ordered TiS1.5Se0.5 (Cm), 2D form, number of layers: 2 / LDA (remark: doubtful) / electron affinity: 5.99 eV
Ta2Nb4C3N3 (P3m1) / MACE-MPA-0 (machine-learned potential) / ΔE_f: -0.78 eV atom⁻¹
intermetallic Pt9Ga2Sn (P-3m1) / PBEsol / crystal density: 18.37 g cm⁻³ / mean nearest-neighbour (NN) spacing: 2.750 Å / lattice parameter a: 5.561 Å / c lattice constant: 6.798 Å / mean nearest-neighbour (NN) distance of gallium for a coordination number of 12: 2.770 Å / mean nearest-neighbour (NN) distance of tin for a coordination number of 12: 2.796 Å
AlGaN2 (P3m1), Zn substituting for Ga, 1 in 9 / r2SCAN (remark: doubtful: the moment doesn't fit the electron count, so bands are partly filled on this k-mesh) / total magnetization of the cell: 0.851 μB / highest spin magnetic moment among all atomic sites: 0.123 μB
TaMoSe4 (tantalum molybdenum selenide) (P-6m2), Se-site As (As_Se) (next to 3 Mo), site fraction 1/16 / rev-vdW-DF2 (remark: doubtful) / density of electronic states g(E) within roughly 0.4 eV on either side of the Fermi level: 0.494 states/eV per atom
corundum vanadium trioxide, (0001) slab, slab thickness = 7.1 Å / LDA / density of electronic states g(E) within roughly 0.2 eV on either side of the Fermi level: 0.905 states/eV per atom / highest spin magnetic moment among all atomic sites: 0.000 μB
boron nitride (BN) (Fmm2), 2D form, number of layers: 3 / rev-vdW-DF2 / mean nearest-neighbour (NN) spacing: 1.449 Å / out-of-plane distance between the outermost atoms: 6.618 Å / average interlayer spacing: 3.308 Å
Al3As2Sb (Imm2), (100) slab, slab thickness = 8.3 Å / PBEsol / mean nearest-neighbour (NN) spacing: 2.479 Å / geometric slab thickness excluding atomic radii: 7.009 Å / separation of the closest pair of atoms: 2.435 Å